| formula | space group | method | result |
|---|---|---|---|
| IrCr4V5 | P4/mmm, tetragonal | r2SCAN | CIELAB lightness L* 80; colour parameter a* 0.00; colour coordinate b* -2; C*ab 2 |
| Ir12In2Si7 | P-6 | r2SCAN | Fermi-level DOS including spin-orbit effects 0.34 per eV per atom |
| MnH6S4O16 | P21/c, monoclinic | r2SCAN+U+rVV10 shifted to the HSE06 gap | refractive index n for 589 nm light polarised at 47° to the c axis 1.55; nb(589 nm) 1.59; RI at 589 nm (vibration direction 32° from a) 1.61 |
| NbTi2Sc | P4/mmm, tetragonal | r2SCAN | net magnetization 0.00 μB/atom |